DFT results

Within r²SCAN+rVV10, the (211) surface of cubic BaSnO3 (space group Pm-3m) is found to have a surface energy γ of 1.6 J m⁻².
Within r²SCAN+U, PtVO4 (space group Cmmm) is found to have a calculated density of 8.29 g/cc and an energy above the convex hull of competing phases of 6 meV atom⁻¹.
Within PBEsol with spin-orbit coupling, LaBiOS2 (space group P4/nmm) is found to have a signed inversion gap at the PBEsol level (positive if normal, negative if inverted) of 3.00 eV.
Within r²SCAN, the (331) surface of Sc2Ge2O7 (space group Fd-3m) is found to have a surface energy γ of 1.7 J m⁻².
Within r²SCAN, AgZn2BO4 (space group I-42m) is found to have a mean atomic volume of 10 Å³ per atom.
The (10-12) surface plane of BaSb2O6 (space group P-31m) was studied in r²SCAN, where its surface energy γ equals 0.9 J m⁻².
Within r²SCAN, the (1 3 0) surface plane of Ca8As5Br (space group I-4) is found to have a surface energy γ of 0.7 J m⁻².
As measured, Ag3AsS3 (R3c) has a shear modulus of 11 GPa (proustite, single crystal, 298 K, isotropic average) and a bulk modulus of 36.8 GPa (proustite, single crystal, 298 K, adiabatic). Within HSE06, proustite Ag3AsS3 is found to have a Young's modulus calculated with HSE06 of 22 GPa, a shear modulus of 8 GPa, a volumetric elastic modulus of 26 GPa, a minimum shear modulus of 4.9 GPa and a relative contribution of the least compressible direction to the bulk compressibility of 2.4 %.
Within r²SCAN, SrZrTeO6 (space group P312) is found to have a net spin moment of 0.0 μ_B/atom.
Within r²SCAN+U, the (1 1 0) surface plane of Ba3FeSbO7 (space group I4mm) is found to have a surface energy γ of 1.0 J m⁻².
Mo2Si (space group I4/mcm) was studied in r²SCAN, where its net spin moment equals 0.0 μ_B/atom.
The (0001) surface plane of Fe3Al2Ge (space group P63/mmc) was studied in r²SCAN, where its surface energy γ equals 1.8 J m⁻².
Cr4SiSe8 (space group F-43m) was studied in r²SCAN, where its computed minimum direct band gap equals 0.52 eV.
BaNiSn3 (space group I4mm) was studied in PBEsol, where its calculated density equals 7.39 g/cc, its energy above the convex hull of competing phases equals -34 meV atom⁻¹ and its DOS at EF equals 0.38 per eV per atom.
The (2 1 0) surface plane of Ba2HgS3 (space group Pnma) was studied in r²SCAN, where its valence band maximum below the vacuum level equals 4.5 eV.
LiNi2O4 (space group Imma) was studied in r²SCAN+U, where its bulk modulus equals 148 GPa.
The (11-22) surface plane of Zr2MnFe3 (space group P63/mmc) was studied in r²SCAN, where its surface energy γ equals 2.2 J m⁻².
Within r²SCAN, the (1 1 0) surface plane of D03 TaW3 is found to have a WF of 4.8 eV.
Within r²SCAN, Ba2GaGeN (space group P21/m) is found to have a bulk modulus of 44 GPa.
PuBr2Cl2 (space group Cmmm) was studied in r²SCAN+D4 (remark: the magnetic order is undecided), where its net spin moment equals 0.8 μ_B/atom.
The (0 1 0) surface plane of BiCu3S4 (space group Pmn21) was studied in r²SCAN, where its surface energy γ equals 0.3 J m⁻².
Within r²SCAN+rVV10, MgZnSe2 (space group P-4m2) is found to have a computed bandgap energy of 2.4 eV.
NaSrAsO4 (space group P61) was studied in r²SCAN, where its E_f equals -2.2 eV per atom.
InAsO4 (space group I41/a) was studied in r²SCAN, where its shear modulus equals 58 GPa and its Young's modulus E equals 154 GPa.